gas-phase reaction AlCl3(AsH3) → AlCl3 + AsH3 | PBE0-D3(BJ) | Al-As distance to the leaving ligand in the reactant: 2.577 Å | total Wiberg-Mayer bond order to the leaving ligand: 0.50 | relaxed force constant of the bond that breaks: 64 N/m | Bader charge on the leaving ligand in the reactant: 0.06 e | electronic dissociation energy to unrelaxed fragments: 106 kJ/mol